DFT results

A neutral H interstitial in WPt2Ni2 (C2/m) (30-atom cell, from the pure elements) was studied in HSE06 hybrid DFT (remark: doubtful: it includes the strain energy of another functional's geometry), where its formation enthalpy equals 0.05 eV.
A neutral Po vacancy in NaLiPo (P4/nmm) (24-atom cell, from the pure elements) was studied in PBEsol+SOC (remark: doubtful: it includes the strain energy of another functional's geometry), where its formation enthalpy equals 2.94 eV.
A neutral As vacancy (site 2 of 3) in InAl3PAs3 (P3m1) (32-atom cell, from the pure elements) was studied in r2SCAN+D3(BJ)-ATM, where its formation enthalpy equals 4.46 eV.
A neutral C-on-N antisite in Nb6C3N (R3) (40-atom cell, from the pure elements) was studied in r2SCAN+D3(BJ), where its formation enthalpy equals 1.42 eV.
A neutral Y interstitial in Y8C3NS4 (R-3m) (32-atom cell, from the pure elements) was studied in mBEEF (remark: doubtful: it includes the strain energy of another functional's geometry), where its formation enthalpy equals 6.60 eV.
Within vdW-DF-cx, a neutral aluminum vacancy defect (site 4 of 5) in La$_{2}$AgAl$_{7}$ (P4mm) (40 atoms per supercell, pure elements as reference) (remark: doubtful: it includes the strain energy of another functional's geometry) is found to have a formation enthalpy of 1.03 eV.
Neutral selenium on the lead site (next to 2 S, 1 Se and 3 Te) in Pb$_{5}$S$_{2}$SeTe$_{2}$ (C2/m) (30 atoms per supercell, pure elements as reference) was studied in PET-OMAD-S (machine-learned potential), where its formation enthalpy equals 1.89 eV.
A neutral native gallium interstitial in Ga$_{2}$PSb (P1) (24 atoms per supercell, pure elements as reference) was studied in BLYP (remark: doubtful: it includes the strain energy of another functional's geometry), where its formation enthalpy equals 2.80 eV.
Within HSE06 hybrid DFT, a neutral tungsten vacancy defect in ZrNbW$_{4}$ (F$\bar{4}$3m) (24 atoms per supercell, pure elements as reference) (remark: doubtful: it includes the strain energy of another functional's geometry) is found to have a formation enthalpy of 4.03 eV.
Neutral platinum on the magnesium site in MgPt$_{3}$ (I4/mmm) (Mg-rich environment, 32 atoms per supercell) was studied in MS0 (remark: doubtful: it includes the strain energy of another functional's geometry), where its formation enthalpy equals 3.12 eV.
Neutral titanium on the germanium site in TiGeO$_{4}$ (P2$_{1}$2$_{1}$2) (24 atoms per supercell, pure elements as reference) was studied in WC (remark: doubtful: it includes the strain energy of another functional's geometry), where its formation enthalpy equals -4.22 eV.
Neutral niobium on the scandium site in ScNb$_{2}$Si$_{2}$ (P4/mbm) (30 atoms per supercell, pure elements as reference) was studied in PET-OMat-S (machine-learned potential), where its formation enthalpy equals 0.35 eV.